Simulation summary

P6/mmm FeSn(0001) on P63mc GaN(10-10) by r²SCAN+rVV10 -> smallest cross-interface atomic separation 2.17 Å, interface dipole (ID) 0.06 eV
Cmcm BaPd(010)/I4/mcm Ta₂Ni(110) by r²SCAN+rVV10 -> ideal work of separation (W_sep) 2.08 J m-2, smallest cross-interface atomic separation 2.73 Å, contact potential difference Φ(BaPd) − Φ(Ta₂Ni) -1.81 eV
InSe on GeH by r²SCAN+rVV10 with HSE06 band edges (remark: this method failed a lab check: barrier for holes) -> Ev(GeH) - Ev(InSe) 1.347 eV
V(110)/ML PdSe₂ contact by r²SCAN+rVV10 with HSE06 band edges (remark: the sheet didn't stay whole; this method failed a lab check: a barrier's change between two contacts, against spectra) -> electron injection barrier 1.105 eV, hole injection barrier 1.14 eV
In₂AsP(110) contacted by Os by r²SCAN with HSE06 band edges (remark: this method failed a lab check: a barrier's change between two contacts on one III–V crystal; this method failed a lab check: a barrier's change between two nitrides or other such compounds on Si or Ge) -> electron injection barrier -0.46 eV, hole injection barrier 1.21 eV
CdZnTe₂(110) contacted by PtSi by r²SCAN with HSE06 band edges (remark: this method failed a lab check: a barrier's change between two contacts on one III–V crystal; this method failed a lab check: a barrier's change between two nitrides or other such compounds on Si or Ge) -> electron injection barrier 0.74 eV, hole injection barrier 0.73 eV
W in place of Ti at the interface of TiN(001) on In0.5Ga0.5As(001), 1.44×10¹⁴ per cm² by HSE06 (remark: the Fermi level reaches a band edge; an idealized interface; the same calculation in r2SCAN failed its lab check on Si and Ge) -> electron Schottky barrier height -0.33 eV, ΦBp 0.96 eV
Si(111) contacted by NbTe₂ by r²SCAN -> specific interfacial energy 0.88 J m-2
interface of GaAs₀.₀₆₂₅Sb₀.₉₃₇₅ with AlAs₀.₀₆₂₅Sb₀.₉₃₇₅, (001) orientation, at the in-plane lattice constant of InAs by HSE06+SOC -> Ec(AlAs₀.₀₆₂₅Sb₀.₉₃₇₅) - Ec(GaAs₀.₀₆₂₅Sb₀.₉₃₇₅) 0.467 eV, Ev(GaAs₀.₀₆₂₅Sb₀.₉₃₇₅) - Ev(AlAs₀.₀₆₂₅Sb₀.₉₃₇₅) 0.450 eV, calculated band gap of GaAs₀.₀₆₂₅Sb₀.₉₃₇₅ 0.548 eV, calculated band gap of AlAs₀.₀₆₂₅Sb₀.₉₃₇₅ 1.465 eV
Ia-3d Y3Al5O12(100) on Pm-3m K3OI(100) by r²SCAN+rVV10 -> ideal work of separation (W_sep) 1.71 J m-2, smallest cross-interface atomic separation 1.71 Å, interface dipole (ID) 1.90 eV
crystalline W₃TaC₄/a-ZrO₂, with 2 O/nm² at the interface by r²SCAN (remark: a learned potential made the glass; this method failed its lab check) -> effective workfunction Φ_eff 4.614 eV
interface of Ge with AlAs₀.₆₂₅P₀.₃₇₅, (110) orientation, at the in-plane lattice constant of GaAs₀.₉₃₇₅P₀.₀₆₂₅ by HSE06+SOC (remark: this method failed a lab check: barrier for electrons) -> Ec(AlAs₀.₆₂₅P₀.₃₇₅) - Ec(Ge) -0.111 eV